* tetragonal Zn2PdO4 (P4_122): HSE formation enthalpy -1.0 eV/atom
* hexagonal La2O3 (P-3m1), (0001) surface: r²SCAN specific surface energy 0.8 J/m²
* cubic Bi2O3 (Fd-3m): r2SCAN+rVV10 elastic shear modulus 22 GPa, Young's modulus 55 GPa; vs measured: Bi2O3 (β (tetragonal)): Young's modulus 90 GPa (490 nm film on fused quartz, (021) oriented, nanoindentation)
* triclinic Cd2Fe(BF4)2F6 (P-1): HSEsol formation enthalpy -2.6 eV/atom
* tetragonal U2Tc3Si5 (P4/mnc): r²SCAN ρ 9.18 g/cm³, formation energy with respect to competing phases -32 meV atom⁻¹, cohesive energy 5.91 eV/atom, density of states at the Fermi level 0.69 per eV per atom
* rhombohedral B14O(21-31) (R3m): r²SCAN (remark: may be polar) specific surface energy 1.9 J/m²
* orthorhombic Ba2LaCu3O7: r²SCAN ρ 6.64 g/cm³, formation energy with respect to competing phases 5 meV atom⁻¹, cohesive energy 5.07 eV/atom, density of states at the Fermi level 0.23 per eV per atom
* monoclinic Mn3(PO4)2(1 0 -2) (P2_1/c): r2SCAN+U specific surface energy 0.6 J/m²
* tetragonal Ta5Sb4 (I4/m): r²SCAN elastic shear modulus 59 GPa, Young's modulus 149 GPa
* cubic HgRh2S4 (Fd-3m): r²SCAN compression modulus 108 GPa
* YRhMoO6 (P21/c): r²SCAN ρ 6.06 g/cm³, formation energy with respect to competing phases 16 meV atom⁻¹, cohesive energy 5.91 eV/atom
* monoclinic MgNiO2 (Pm): r2SCAN+U total magnetic moment per atom 0.0 μB/atom
* trigonal Ca7Cd4Sb4Te5 (P-3m1): r2SCAN+rVV10 ρ 5.06 g/cm³, formation energy with respect to competing phases 17 meV atom⁻¹, cohesive energy 3.45 eV/atom
* tetragonal Pt5Cd3 (I4/mmm): r²SCAN volume 16 Å³/atom
* trigonal K2Ba3F8 (P-3m1): r2SCAN+rVV10 compression modulus 48 GPa
* trigonal CaZnPbAs2 (P-3m1): rev-vdW-DF2 area-normalized exfoliation energy 22.4 meV Å⁻², single-layer E_vac − E_VBM (E_vac − E_F for a metal) 3.77 eV, isolated-layer net areal moment density m/A 0 μB per nm², calculated offset of the lowest direct gap above the band gap E_g in a free-standing single layer 0.00 eV, calculated E_g(monolayer) − E_g(bulk) 0.68 eV
* monoclinic Hg3(HF)2(OH)3F3 (P2_1): HSE calculated smallest direct gap 3.28 eV, calculated E_gap with SO coupling 3.21 eV
* rhombohedral KRhSe2 (R-3m): HSE total magnetic moment per atom 0.0 μB/atom
* orthorhombic PtAl3 (Cmcm): r²SCAN volume 17 Å³/atom
* chalcopyrite AgGaSe2(2 1 1) (I-42d): r2SCAN+rVV10 specific surface energy 0.6 J/m²
* monoclinic Gd2ScGaO6 (P2_1/c): HSE maximum local moment m_max 6.87 μ_B, magnetic polarization J 0.00 T, energy gain of the FM state over the most stable alternative spin configuration -1 meV per magnetic atom
* hexagonal Gd2Fe2I (P6_3/mmc): r²SCAN elastic shear modulus 20 GPa, Young's modulus 50 GPa
* Hg2CdZnS4 (I-42m), neutral Zn vacancy, Zn-rich: r²SCAN defect formation energy 3.8 eV
* D022 TiAl3 (I4/mmm): r²SCAN formation enthalpy -0.4 eV/atom; vs measured: formation enthalpy -142.3 kJ/mol (γ)